First-principles data

Calculations on KLaO6Ti2 [Amm2] with SCAN yield a ΔH_f of -3.45 eV atom⁻¹.

With DFT (r2SCAN), we obtain for AlAsGa2P2 [Pmm2] a ΔH_f of -0.56 eV atom⁻¹.

Calculations on GeHfN2O [I4mm] with DFT (LDA) (remark: doubtful: it includes the strain energy of another functional's geometry) yield a ΔH_f of -1.47 eV atom⁻¹.

Calculations on InCuSSe [C2/m] with PET-OMAD-S (machine-learned potential) yield a ΔH_f of -0.38 eV atom⁻¹.

With WC, we obtain for ordered Sr0.5Ca0.5CuAs [P-3m1] (remark: doubtful: it includes the strain energy of another functional's geometry) a ΔH_f of -0.83 eV atom⁻¹.

With PET-OMat-S (machine-learned potential), we obtain for Au8Cd3 [C2/m] a ΔH_f of -0.14 eV atom⁻¹.

With MACE-MPA-0 (machine-learned potential), we obtain for AgSe3Sn2 [C2/m] (ordered variant in C2/m) a ΔH_f of -0.34 eV atom⁻¹.

Calculations on Ni5Ag3 [Pmm2] with MACE-MPA-0 (machine-learned potential) yield a ΔH_f of 0.26 eV atom⁻¹.

With optPBE-vdW, we obtain for Ba2BiHfO6 [P-1] (remark: doubtful: it includes the strain energy of another functional's geometry) a ΔH_f of -2.81 eV atom⁻¹.

Calculations on Al2Co2Y [I4/mmm] with hybrid DFT (HSE06) yield a ΔH_f of -0.16 eV atom⁻¹.

With r²SCAN-L, we obtain for CoRuW2 [P4/mmm] a ΔH_f of 0.09 eV atom⁻¹.

Calculations on VSnIrS6 [Cm] with rev-vdW-DF2 yield a ΔH_f of -0.67 eV atom⁻¹.

Calculations on AuCoS2 [R-3m] with MACE-MPA-0 (machine-learned potential) yield a ΔH_f of -0.31 eV atom⁻¹.

With DFT (PBEsol), we obtain for AlCoRuZr [F-43m] a ΔH_f of -0.62 eV atom⁻¹.

Calculations on NbCoSi [Imma] with MACE-MPA-0 (machine-learned potential) yield a ΔH_f of -0.60 eV atom⁻¹.

With HSE06+D3(BJ), we obtain for CCl2OS [P21/c] a ΔH_f of -0.50 eV atom⁻¹.